## cleavage of the Al-O bond in Al(OH)₂(H₂O)-OSi(OH)₃ (a model cluster for Al silicate) by aqueous NH₃, with 3 extra explicit water molecules and 1 M etchant, route where the new group first attaches to the metal
ωB97M-V/SMD//B3LYP-D4 results
remark: this method missed its lab check; includes the metal's uptake of water; the metal may hold too few waters; forms with a further bridge, which can be much lower, were left out
Gibbs energy of the product complex relative to the separated reactants (25 °C): 5.0 kJ/mol